{"compound": "K adatom on free-standing monolayer GaSe", "method": "HSE06 hybrid DFT", "remark": "such sites, shapes and spins missed their lab check", "total spin magnetization for charge state +1 [μ_B]": 0.0, "K–Se bond length to the nearest neighbor (q = +1) [Å]": 3.38, "height of the K atom above the outermost atomic plane (q = +1) [Å]": 2.55, "atomic charge of K by Bader partitioning, total charge +1 [e]": 0.91, "total spin magnetization for charge state -1 [μ_B]": 0.0, "K–Se bond length to the nearest neighbor (q = -1) [Å]": 3.11}
{"compound": "one O atom on free-standing monolayer h-BN with a six-atom hole (one ring)", "system": "where the atom lands", "method": "r2SCAN+rVV10", "magnetic moment from the integrated net spin density [μ_B]": 0.00}
{"compound": "near-interface indium vacancy at the Al2O3/In0.5Ga0.5As(001) interface with cation termination", "system": "9.3 Å into the In0.5Ga0.5As from interface 2, the lower cation-terminated (001) face of In0.5Ga0.5As against Al2O3, at a site bonded to 4 As", "method": "HSE06 hybrid DFT", "remark": "one site in one model; the defect moves or rebonds away from this site", "total spin moment in charge state +3 [μ_B]": 0.00, "minimum As–As distance across the vacancy (q = +3) [Å]": 2.48}
{"compound": "an O vacancy with 2 N in place of 2 O beside it near the interface of amorphous La2O3 on amorphous SiO2", "system": "1.8 Å into the amorphous La2O3 from interface 1", "method": "HSE06 hybrid DFT", "remark": "one site in one model; involves a charge at which two N have bonded as N2 or its anion", "total spin moment in charge state +6 [μ_B]": 0.00}
{"compound": "Al-site Zn near the a-Al2O3/a-InGaZn4O7 interface", "system": "a-Al2O3 side, 1.9 Å from interface 2, site with 5 O nearest neighbors", "method": "HSE06 hybrid DFT", "remark": "one site in one model", "total spin moment in charge state +1 [μ_B]": 0.00, "shortest bond distance from the Zn atom, to a neighbouring O, charge state +1 [Å]": 1.895, "intrinsic atomic orbital charge, Zn atom, q = +1 [e]": 1.54}
{"compound": "V_O + N near the interface of a-SiO2 on a-InGaZnO4", "system": "2.2 Å into the a-InGaZnO4 from interface 2", "method": "HSE06 hybrid DFT", "remark": "one site in one model", "total spin moment in charge state +1 [μ_B]": 0.00, "shortest bond distance from the N atom, to a neighbouring O, charge state +1 [Å]": 1.470, "intrinsic atomic orbital charge, N atom, q = +1 [e]": -0.86}
{"compound": "one N atom on an unsupported h-BN monolayer with a 21.8° misorientation tilt boundary of five- and seven-membered rings bearing B–B bonds", "system": "transition state for passage through the defect, whose two faces differ after relaxation, one taken as the upper", "method": "RPBE-D3(0) on r2SCAN+rVV10 geometries", "remark": "bonds of the sheet break open; changing places with one of the sheet's atoms may be far easier", "magnetic moment from the integrated net spin density [μ_B]": 1}
{"compound": "Mn on Mo's site beside an adatom of H in free-standing monolayer 2H-MoTe2", "method": "HSE06 hybrid DFT", "remark": "the same atoms are lower as another defect; may be a broken-symmetry spin state; such sites, shapes and spins missed their lab check", "total spin magnetization for charge state +1 [μ_B]": 1, "total spin magnetization for charge state 0 [μ_B]": 2, "total spin magnetization for charge state -1 [μ_B]": 3, "total spin magnetization for charge state -2 [μ_B]": 4}
{"compound": "Ga replacing As near the interface between pseudomorphic In0.5Ga0.5As and the InP(001) substrate", "system": "3.8 Å deep in In0.5Ga0.5As from interface 1, site coordinated by 2 Ga and 2 In", "method": "HSE06 hybrid DFT", "remark": "one site in one model", "total spin moment in charge state -2 [μ_B]": 0.00, "distance from the Ga atom to its nearest bonded neighbour, Ga, charge state -2 [Å]": 2.393, "intrinsic atomic orbital charge, Ga atom, q = -2 [e]": -0.46}
{"compound": "one Si atom on suspended 1H-MoS2 monolayer with a closest-spaced top–bottom pair of S vacancies", "system": "at the maximum of the minimum-energy path through the sheet", "method": "rev-vdW-DF2 on r2SCAN+rVV10 geometries", "remark": "bonds of the sheet break open", "magnetic moment from the integrated net spin density [μ_B]": 4}
{"compound": "O-site N near the a-HfO2/a-InGaZn4O7 interface", "system": "a-HfO2 side, 1.7 Å from interface 2, site with 3 Hf nearest neighbors", "method": "HSE06 hybrid DFT", "remark": "one site in one model", "total spin moment in charge state -1 [μ_B]": 0.00, "shortest bond distance from the N atom, to a neighbouring Zn, charge state -1 [Å]": 2.076, "intrinsic atomic orbital charge, N atom, q = -1 [e]": -1.11}
{"compound": "nitrogen substituting for silicon with added hydrogen close to the interface between Si4O5N2 and Si(001)", "system": "in the silicon, 2.1 Å away from interface 1", "method": "HSE06 hybrid DFT", "remark": "one site in one model; the passivant doesn't stay bonded at the defect", "total spin moment in charge state 0 [μ_B]": 0.00}
{"compound": "extra O atom at an interstitial site near the amorphous HfO2/amorphous InGa3Zn2O8 interface", "system": "2.5 Å from interface 1 inside amorphous HfO2, coordinated by 2 Hf + 1 O in the +2 charge state and by 3 Hf + 1 Zn in the -2 state", "method": "HSE06 hybrid DFT", "remark": "one site in one model; its depth differs with its charge", "total spin moment in charge state +2 [μ_B]": 0.00, "distance from the O atom to its nearest bonded neighbour, O, charge state +2 [Å]": 1.459, "intrinsic atomic orbital charge, O atom, q = +2 [e]": -0.45}
{"compound": "interstitial O near the interface of amorphous Al2O3 on amorphous In3GaZn2O8", "system": "2.9 Å into the amorphous Al2O3 from interface 2, bonded to 2 Al + 1 In at charge +2, bonded to 2 Al + 1 Zn at charge -2", "method": "HSE06 hybrid DFT", "remark": "one site in one model; its depth differs with its charge", "total spin moment in charge state -1 [μ_B]": 1, "shortest bond distance from the O atom, to a neighbouring Al, charge state -1 [Å]": 1.805, "intrinsic atomic orbital charge, O atom, q = -1 [e]": -0.79, "largest Hirshfeld atomic magnetic moment, on O, in charge state -1 [μ_B]": 0.66}
{"compound": "F on N's site with added H near the interface of Al2O3 on GaN(0001)", "system": "in the GaN, 0.4 Å away from interface 1 with Al2O3, gallium face (0001)", "method": "HSE06 hybrid DFT", "remark": "one site in one model", "total spin moment in charge state 0 [μ_B]": 1, "largest Hirshfeld atomic magnetic moment, on Ga, in charge state 0 [μ_B]": 0.34}
{"compound": "one S atom on free-standing monolayer h-BN, four-atom hole around one N (that N and its three neighbours removed)", "system": "at the maximum of the minimum-energy path through the sheet", "method": "rev-vdW-DF2 on r2SCAN+rVV10 geometries", "remark": "bonds of the sheet break open; the top is no saddle, but the path's highest minimum", "magnetic moment from the integrated net spin density [μ_B]": 2}
{"compound": "vacant Ge site near the interface between a SiO2 layer and the underlying Si0.75Ge0.25(110) held at the in-plane lattice constant of Si", "system": "6.8 Å deep in Si0.75Ge0.25 from interface 1, site coordinated by 1 Ge and 3 Si", "method": "HSE06 hybrid DFT", "remark": "one site in one model; the defect moves or rebonds away from this site", "total spin moment in charge state -3 [μ_B]": 1, "minimum Si–Si distance across the vacancy (q = -3) [Å]": 2.41, "largest Hirshfeld atomic magnetic moment, on Si, in charge state -3 [μ_B]": 0.19}
{"compound": "V_Si near the Si2N2O/Si(001) interface", "system": "3.5 Å into the Si from interface 1, at a site bonded to 4 Si", "method": "HSE06 hybrid DFT", "remark": "one site in one model; a broken-symmetry spin state", "total spin moment in charge state +1 [μ_B]": 1, "minimum Si–Si distance across the vacancy (q = +1) [Å]": 4.12, "largest Hirshfeld atomic magnetic moment, on Si, in charge state +1 [μ_B]": 0.51}
{"compound": "interstitial oxygen near the HfO2/Si(001) heterointerface", "system": "0.5 Å into the amorphous HfO2 from interface 1, the upper (001) face of Si against HfO2, bonded to 1 Hf + 2 Si at charge 0, bonded to 1 Hf + 1 Si at charge -2", "method": "HSE06 hybrid DFT", "remark": "one site in one model", "total spin moment in charge state -2 [μ_B]": 0.00, "shortest bond distance from the O atom, to a neighbouring Si, charge state -2 [Å]": 1.598, "intrinsic atomic orbital charge, O atom, q = -2 [e]": -0.85}
{"compound": "an O vacancy near the interface of orthorhombic Hf0.5Zr0.5O2(100) on amorphous Al2O3", "system": "3.4 Å into the amorphous Al2O3 from interface 1, at a site bonded to 3 Al", "method": "HSE06 hybrid DFT", "remark": "one site in one model", "total spin moment in charge state +1 [μ_B]": 1, "minimum Al–Al distance across the vacancy (q = +1) [Å]": 2.94, "largest Hirshfeld atomic magnetic moment, on Al, in charge state +1 [μ_B]": 0.34}
{"compound": "near-interface H interstitial in the o-HfO2(100)/a-SiO2 stack", "system": "host a-SiO2, depth from interface 2: 2.8 Å, bonded neighbors: 1 O at q = +1, 1 Hf and 1 Si at q = -1", "method": "HSE06 hybrid DFT", "remark": "one site in one model", "total spin moment in charge state 0 [μ_B]": 1, "intrinsic atomic orbital charge, H atom, q = 0 [e]": 0.01, "largest Hirshfeld atomic magnetic moment, on H, in charge state 0 [μ_B]": 0.90}
{"compound": "O dangling bond (back-bonded to two Hf atoms) with added H near the amorphous HfO2/monolayer WS2 interface", "system": "1.5 Å into the a-HfO2 from interface 2", "method": "HSE06+D3(BJ)", "remark": "one site in one model", "total spin moment in charge state 0 [μ_B]": 0.00}
{"compound": "isolated F atom on unsupported monolayer WS2 (1H phase) with one upper-surface S vacancy", "system": "at the maximum of the minimum-energy path through the sheet", "method": "r2SCAN+rVV10", "remark": "bonds of the sheet break open", "magnetic moment from the integrated net spin density [μ_B]": 1}
{"compound": "As vacancy near the interface of pseudomorphic In0.5Al0.5As on In0.5Ga0.5As(001)", "system": "0.7 Å into the In0.5Ga0.5As from interface 1, at a site bonded to 1 Al + 1 Ga + 2 In", "method": "HSE06 hybrid DFT", "remark": "one site in one model", "total spin moment in charge state 0 [μ_B]": 1, "minimum In–In distance across the vacancy (q = 0) [Å]": 3.02, "largest Hirshfeld atomic magnetic moment, on Ga, in charge state 0 [μ_B]": 0.34}